According to r2SCAN on r2SCAN+rVV10 geometries, a surface Zn atom (bonded to 4 O; 1.1 Å below the adsorbate-free surface's top heavy atom) beside intact adsorbed TiCl4 on amorphous InGaZnO4 with 6.9 OH per nm² (coverage 0.86 per nm²) (remark: one small patch, and a learned potential made the glass; the surface is metastable, as it has a lower form; a bond of the surface opens) has an atoms-in-molecules (AIM) charge on Zn in the ground state of 1.32 e and a Bader atomic charge q(Zn) in the core-hole final state, hole charge counted of 1.92 e.
At the r2SCAN+rVV10 level, the band of the O-H stretch of weakly hydrogen-bonded OH bonded to Si (2 modes per cell) at the reacting site before the step O-H* + SiMe2(NMe2)2 → O-SiMe(NMe2)2* + CH4 on α-cristobalite SiO2(101) with 4.9 single silanols per nm² (1.6 nm² cell) shows an average bond length for the stretching mode of 0.968 Å, a longitudinal interatomic force constant (Cartesian IFC) of the bond of 47.1 eV/Å² and a H···O H-bond distance of 2.30 Å.